[optPBE-vdW] SrAgO2 (P4/mmm) (remark: without LO-TO splitting): highest phonon wavenumber at q = 0 (without LO–TO splitting) = 529 cm-1
[DFT (PBEsol)] LiScPtSi (F-43m, No. 216) (remark: without LO-TO splitting): highest phonon wavenumber at q = 0 (without LO–TO splitting) = 406 cm-1
[SevenNet-l3i5 (machine-learned potential)] Pd2Ni (I4/mmm, No. 139) (remark: doubtful: it relaxed to a cell whose proportions differ from the given one's by over 8%; without LO-TO splitting): highest phonon wavenumber at q = 0 (without LO–TO splitting) = 245 cm-1
[hybrid DFT (HSE06)] Nb2Pt3 (I4/mmm, No. 139), cell parameters taken from Hf2Pt3 (remark: without LO-TO splitting): highest phonon wavenumber at q = 0 (without LO–TO splitting) = 207 cm-1
[DFT (PBEsol)] ZnAlBO4 (I-4, No. 82), (001) plane strained biaxially by +0.8% (remark: without LO-TO splitting): highest phonon wavenumber at q = 0 (without LO–TO splitting) = 933 cm-1
[SevenNet-0 (machine-learned potential)] Pt2RhZn (Pmm2, No. 25) (remark: without LO-TO splitting): highest phonon wavenumber at q = 0 (without LO–TO splitting) = 179 cm-1
[DFT (r2SCAN)] diyttrium triselenide (R-3c, No. 167), cell parameters taken from La2Se3 (remark: without LO-TO splitting): highest phonon wavenumber at q = 0 (without LO–TO splitting) = 179 cm-1
[PET-OMAD-S (machine-learned potential)] gallium orthotantalate (Cmmm, No. 65) (remark: without LO-TO splitting): highest phonon wavenumber at q = 0 (without LO–TO splitting) = 808 cm-1
[HSE06+D3(BJ)] As2OSeS (P1), -2.4% biaxial strain in the (010) plane (remark: without LO-TO splitting): highest phonon wavenumber at q = 0 (without LO–TO splitting) = 759 cm-1
[hybrid DFT (HSE06)] SrNiAgGa (R3m, No. 160) (remark: without LO-TO splitting): highest phonon wavenumber at q = 0 (without LO–TO splitting) = 192 cm-1
[MACE-MPA-0 (machine-learned potential)] NiSi2 (Fm-3m), +2.25% shear strain between [110] and [001] (remark: without LO-TO splitting): highest phonon wavenumber at q = 0 (without LO–TO splitting) = 277 cm-1
[optB86b-vdW] SrMg2H6 (P4/mmm, No. 123) (remark: without LO-TO splitting): highest phonon wavenumber at q = 0 (without LO–TO splitting) = 1772 cm-1